Simulation summary

| Formula | Space group | Theory | Remark | Result |
|---|---|---|---|---|
| Cs2SiS3 | C2/m, #12 | HSEsol | - | mean atomic volume 32.5 A^3/atom |
| Cs2Co2Te2Cl | I4/mmm | r2SCAN+rVV10 | - | E_f -0.93 eV per atom |
| SmHg2Ga2 | I4/mmm | r2SCAN | 4f moments left out | total magnetic moment per atom 0.00 Bohr magnetons per atom |
| 1T-PdTe2 | - | r2SCAN | - | modulus of elasticity in shear 22 GPa; modulus of elasticity in tension 58 GPa |